C on O's site next to a vacancy of O in monoclinic HfO2 (P21/c) (charge +4, at a 4-fold site of O and a 3-fold site of O, C1 symmetry, local vibrational mode: the only one) was studied in r2SCAN, where its fractional contribution of the defect's carbon atom to the kinetic energy of the mode equals 0.76, its kinetic energy distribution (KED) fraction for the more strongly contributing of 2 O atoms located 1.50 Å from the defect C equals 0.11 and its fractional contribution to the mode's kinetic energy from the smaller contributor of 2 oxygen atoms 1.50 Å from the defect's carbon equals 0.11. The B-B pair (BSi–BSi) in alpha-quartz silicon(IV) oxide (No. 154) (charge -1, C1 symmetry, local vibrational mode: the highest of 3, in a phonon gap) was studied in r2SCAN, where its E_kin(atom)/E_kin(mode) for the defect B closer to its nearest O equals 0.33, its fraction of the mode's kinetic energy on the defect B atom that is farther from its nearest O equals 0.16, its normalised kinetic energy distribution (KED) weight of the Si atom contributing more to the mode out of 2 nearby equals 0.14, its squared amplitude of the normalised mass-weighted eigenvector on one O atom at a distance of 1.43 Å from the defect B equals 0.05, its squared amplitude of the normalised mass-weighted eigenvector on one O atom at a distance of 1.44 Å from the defect B equals 0.03 and its squared amplitude of the normalized mass-weighted eigenvector on a nearby Si atom (smaller value of 2 such atoms) equals 0.02.